First-principles data

Task: estimate the r2SCAN result for substitutional tin in A7 Sb (1/32 substitution).
Answer: substitutional energy -0.03 eV

Q: What does r2SCAN give for a substitutional niobium impurity at the tantalum site in TiTaC2 (space group P4/mmm, no. 123) (1/8 substitution)?
A: The substitutional energy is 0.18 eV.

Task: estimate the LDA result for Si substituting for Ga (site 2 of 2) in GaAlAs2 (space group Cm) (1 in 9) (remark: doubtful: it includes the strain energy of another functional's geometry).
Answer: substitutional energy 1.50 eV

Q: What does LAK give for a substitutional lead impurity at the indium site (next to 4 P) in In2Ga2P3As (space group R3m, no. 160) (1/8 substitution) (remark: doubtful: it includes the strain energy of another functional's geometry)?
A: The substitutional energy is 2.09 eV.

Task: estimate the PET-OMat-S (machine-learned potential) result for a substitutional manganese impurity at the tantalum site (site 1 of 2) in TaN (space group P63/mmc, no. 194) (1/16 substitution).
Answer: substitutional energy 2.19 eV

Task: estimate the PBEsol result for C substituting for N (site 2 of 4) in Sc5AlN6 (space group P2/m) (1 in 12).
Answer: substitutional energy 4.19 eV

Task: estimate the PET-OMat-S (machine-learned potential) result for In substituting for Si in tetragonal WSi2 (space group I4/mmm) (1 in 18).
Answer: substitutional energy 2.50 eV

Q: What does PBE give for a substitutional antimony impurity at the magnesium site in MgO (space group Fm-3m, no. 225) (1/16 substitution) (remark: doubtful: it includes the strain energy of another functional's geometry)?
A: The substitutional energy is 8.44 eV.

Q: What does PET-OMat-S (machine-learned potential) give for a substitutional lanthanum impurity at the yttrium site in M'-type YTaO4 (1/4 substitution)?
A: The substitutional energy is 0.30 eV.

Q: What does PET-OMat-S (machine-learned potential) give for N substituting for P in Zr2Ge2PCl (space group P4mm) (1 in 4)?
A: The substitutional energy is 1.66 eV.

Q: What does MACE-MPA-0 (machine-learned potential) give for a substitutional iodine impurity at the sulfur site in Ag2S (space group Cmcm, no. 63) (1/8 substitution)?
A: The substitutional energy is 0.41 eV.

Q: What does r2SCAN give for a substitutional iron impurity at the molybdenum site in WMoS3Se (space group P3m1, no. 156) (1/4 substitution) (remark: doubtful: it includes the strain energy of another functional's geometry)?
A: The substitutional energy is 2.90 eV.